PBEsol ΔSCF on r2SCAN+rVV10 geometries run on W(110) (clean surface), surface W atom (bonded to H and 10 W; level with the adsorbate-free surface's top heavy atom; one of 2 alike) beside intact adsorbed HfCp(NMe2)3, surface concentration Γ = 0.88 nm⁻² (remark: its lab check passed, but had no case like this) finished: W 4f7/2 XPS peak position on a Fermi-referenced binding-energy scale calibrated with one measured line = 31.12 eV, XPS chemical shift of W 4f7/2 from the substrate component = -0.27 eV